Calculated properties

Crystal & Symmetry & System & Theory & Remark & Result \\
\hline
β-cristobalite silicon dioxide & Fd-3m, no. 227 & ε_[001] = +1.2%, uniaxial & PET-OMat-S (machine-learned potential) & - & energy difference ΔE with respect to the unstrained lattice 0.676 meV atom⁻¹; tension-positive uniaxial stress 1.041 GPa \\
Co5Ir5Ru2 & P3m1, no. 156 & (0001)-plane biaxial strain: -1.5% & PET-OMat-S (machine-learned potential) & - & energy difference ΔE with respect to the unstrained lattice 10.07 meV atom⁻¹; average in-plane stress (tensile positive) -8.452 GPa \\
willemite-II silicon nitride & - & +3.38% [001]/[110] shear strain & PET-MAD-S 1.6 (machine-learned potential) & - & energy difference ΔE with respect to the unstrained lattice 7.422 meV atom⁻¹; shear stress τ 7.414 GPa \\
Sb2Te3 & R-3m & +1.5% uniaxial strain along [11-20] & PET-OMat-S+D3(BJ) (machine-learned potential) & - & energy difference ΔE with respect to the unstrained lattice 0.706 meV atom⁻¹; tension-positive uniaxial stress 0.433 GPa \\
BaSrTi2O6 & Pm & +1.5% uniaxial strain along [100] & rigid-ion Morse (force field) & doubtful & energy difference ΔE with respect to the unstrained lattice 1.235 meV atom⁻¹; tension-positive uniaxial stress 2.082 GPa \\
ZnSiAsSb & R3m, no. 160 & (0001)-plane biaxial strain: -1% & SevenNet-l3i5 (machine-learned potential) & - & energy difference ΔE with respect to the unstrained lattice 1.065 meV atom⁻¹; average in-plane stress (tensile positive) -0.685 GPa \\
NbLa3O7 & Cmcm, no. 63 & ε_[100] = -1.2%, uniaxial & PET-MAD-S 1.6 (machine-learned potential) & - & energy difference ΔE with respect to the unstrained lattice 1.064 meV atom⁻¹; tension-positive uniaxial stress -1.880 GPa \\
Ga3Ag3TaY & P-4m2, no. 115 & (110)-plane biaxial strain: +1.5% & PET-OMAD-S (machine-learned potential) & - & energy difference ΔE with respect to the unstrained lattice 3.975 meV atom⁻¹; average in-plane stress (tensile positive) 2.330 GPa \\
Pb5STe4 & I4/mmm & +0.75% biaxial strain in the (001) plane & DFT (PBE) & - & energy difference ΔE with respect to the unstrained lattice 1.234 meV atom⁻¹; average in-plane stress (tensile positive) 0.781 GPa \\
PbCa3F8 & Cmmm, no. 65 & (001)-plane biaxial strain: +3% & PET-MAD-S 1.6 (machine-learned potential) & - & energy difference ΔE with respect to the unstrained lattice 9.507 meV atom⁻¹; average in-plane stress (tensile positive) 3.401 GPa \\
Nb & Im-3m & +1% biaxial strain in the (001) plane & GFN1-xTB (tight binding) & - & energy difference ΔE with respect to the unstrained lattice 1.789 meV atom⁻¹; average in-plane stress (tensile positive) 1.319 GPa \\
Al4Ni3Co & R-3m, no. 166 & (0001)-plane biaxial strain: +3% & EAM (force field) & - & energy difference ΔE with respect to the unstrained lattice 21.74 meV atom⁻¹; average in-plane stress (tensile positive) 9.689 GPa \\
GaN5O14 & I-4 & +3% biaxial strain in the (001) plane & r2SCAN+D3(BJ) & - & energy difference ΔE with respect to the unstrained lattice 0.564 meV atom⁻¹; average in-plane stress (tensile positive) 0.702 GPa \\
Si3C2Ge & Pmm2, no. 25 & +1.6% biaxial strain parallel to (010), zero out-of-plane strain & PET-OMat-S (machine-learned potential) & - & energy difference ΔE with respect to the unstrained lattice 5.929 meV atom⁻¹; average in-plane stress (tensile positive) 4.579 GPa \\
TiSr2N2Br2 & I4/mmm, no. 139 & ε_[001] = -1.6%, uniaxial & DFT (PBE) & - & energy difference ΔE with respect to the unstrained lattice 0.145 meV atom⁻¹; tension-positive uniaxial stress -0.149 GPa \\
AgRbO & I4/mmm, no. 139 & (001)-plane biaxial strain: -1.5% & DFT (PBEsol) & - & energy difference ΔE with respect to the unstrained lattice 2.406 meV atom⁻¹; average in-plane stress (tensile positive) -1.034 GPa \\
PtFeNi6 & Fm-3m & -1.5% biaxial strain in the (001) plane & EAM (force field) & - & energy difference ΔE with respect to the unstrained lattice 3.008 meV atom⁻¹; average in-plane stress (tensile positive) -3.023 GPa \\
AlV & P-6m2, no. 187 & +4.5% biaxial strain parallel to (0001), zero out-of-plane strain & PET-OMat-S (machine-learned potential) & - & energy difference ΔE with respect to the unstrained lattice 54.95 meV atom⁻¹; average in-plane stress (tensile positive) 11.50 GPa \\
CsSnIBr2 & P4/mmm & -1% uniaxial strain along [110] & DFT (LDA) & - & energy difference ΔE with respect to the unstrained lattice 0.268 meV atom⁻¹; tension-positive uniaxial stress -0.228 GPa \\
RuTiO3 & R3c, no. 161 & ε_[0001] = -1%, uniaxial & DFT (r2SCAN) & - & energy difference ΔE with respect to the unstrained lattice 0.365 meV atom⁻¹; tension-positive uniaxial stress -1.064 GPa \\
stannite copper zinc tin sulfide & - & ε_[001] = +0.5%, uniaxial & MACE-MPA-0 (machine-learned potential) & - & energy difference ΔE with respect to the unstrained lattice 0.060 meV atom⁻¹; tension-positive uniaxial stress 0.196 GPa \\
SnSiS2Se2 & C2, no. 5 & (001)-plane biaxial strain: +4.5% & CHGNet 0.3.0 (machine-learned potential) & - & energy difference ΔE with respect to the unstrained lattice 5.885 meV atom⁻¹; average in-plane stress (tensile positive) 0.760 GPa \\
w-aluminum nitride & - & (10-10)-plane biaxial strain: -1% & MEAM (force field) & - & energy difference ΔE with respect to the unstrained lattice 1.941 meV atom⁻¹; average in-plane stress (tensile positive) -2.819 GPa \\
Zr3HfO8 & C222, no. 21 & (001)-plane biaxial strain: +0.75% & MACE-MPA-0 (machine-learned potential) & - & energy difference ΔE with respect to the unstrained lattice 0.908 meV atom⁻¹; average in-plane stress (tensile positive) 1.302 GPa \\